Calculated properties

The band of the bend of OH bonded to Si (the 3rd highest in wavenumber of 3 such; 4 modes per cell) at the reacting site before the step O-H* + SiMe3Cl → O-SiMe3* + HCl on amorphous SiO2 with 4.1 OH per nm² (1.5 nm² cell) was studied in r²SCAN+rVV10 (remark: one small patch, and a learned potential made the glass), where its band composition (share of the assigned motion) equals 63 %.